| Compound | Space group | Case | Theory | Remark | Result |
|---|---|---|---|---|---|
| Mg₂Cd₄S₃Se₃ | P2/m | point defect As_{Se} (next to 2 Cd and 4 Mg), 1 in every 6 substituted | PBEsol+D3(BJ) | doubtful | total spin moment per cell 0.217 μ_B; max. atomic spin moment m_s 0.088 μ_B |
| RuSeTe | P2₁3 | point defect Ru_{Te}⁰, 24-atom supercell | LMBJ | - | total spin moment per cell 2 μ_B; max. atomic spin moment m_s 1.264 μ_B |
| aluminum niobium oxide AlNbO₄ | P2/c | point defect Zn_{Al}, 1 in every 8 substituted | DFT (r2SCAN) | - | total spin moment per cell 1 μ_B; max. atomic spin moment m_s 0.082 μ_B |
| yttrium scandium indium nitride Y₃Sc₂InN₆ | P2/m | point defect C_{N} (next to 2 Sc and 4 Y), 1 in every 12 substituted | DD-RSH-CAM | doubtful | total spin moment per cell 0.250 μ_B; max. atomic spin moment m_s 0.120 μ_B |
| Sn2BiTaO6 | R3 | Ga substituting for Sn (site 2 of 2), 1 in 8 | DFT (r2SCAN) | - | total spin moment per cell 1 μ_B; max. atomic spin moment m_s 0.159 μ_B |
| barium magnesium lanthanum oxide BaMgLa₂O₅ | Immm | point defect V_{La}⁰, 45-atom supercell | PBEsol+D3(BJ) | - | total spin moment per cell 3 μ_B; max. atomic spin moment m_s 0.477 μ_B |
| TeO₃ | R3̄c | point defect Mn_{Te}, with 25% manganese | r²SCAN+SOC | - | total spin moment per cell 0.999 μ_B; max. atomic spin moment m_s 2.232 μ_B; largest absolute orbital contribution to an atom's magnetic moment 0.023 μ_B |
| zinc-blende ZnS | F4̄3m | point defect Pt_{Zn}, 1 in every 16 substituted | MS0 | - | total spin moment per cell 2 μ_B; max. atomic spin moment m_s 0.912 μ_B |